DFT results

Task: estimate the HSE06 result for Al2 P1 Sb1 Si2 (No. 7) (m/n superlattice, m = 2, n = 2).
Answer: mean nearest-neighbour (NN) distance of phosphorus for a coordination number of 4 2.366 Å and mean nearest-neighbour (NN) distance of antimony for a coordination number of 4 2.601 Å

Task: estimate the r2SCAN result for As1 Ca1 P1 Rb2 Sr1 (No. 25) (m/n superlattice, m = 1, n = 1).
Answer: mean nearest-neighbour (NN) distance of phosphorus for a coordination number of 4 2.984 Å